First-principles data

transition-state theory on HSE06-D3(BJ)//r2SCAN+rVV10 predicts that the ligand transfer F* + SOCl2 → Cl* + SOFCl, which hands Cl to a top Si atom (originally bonded to 3 O and 1 F) on (101) surface of α-cristobalite SiO<sub>2</sub> with 4.9 F/nm² (surface area of 1.63 nm² per cell) (remark: r2SCAN+rVV10 missed its lab check on barriers) has a log10 of the rate in s⁻¹ at which a free site reacts over the barrier with the gas at 1 Torr, 150 °C of -25.7, a log10 of the rate in s⁻¹ at which a free site reacts over the barrier with the gas at 1 Torr, 250 °C of -20.6, a log10 of the rate in s⁻¹ at which a free site reacts over the barrier with the gas at 1 Torr, 350 °C of -17.1, a log10 of the kinetic constant in s⁻¹ for the adsorbed molecule passing over the barrier at 150 °C of -18.2, a log10 of the kinetic constant in s⁻¹ for the adsorbed molecule passing over the barrier at 250 °C of -12.4 and a log10 of the kinetic constant in s⁻¹ for the adsorbed molecule passing over the barrier at 350 °C of -8.5.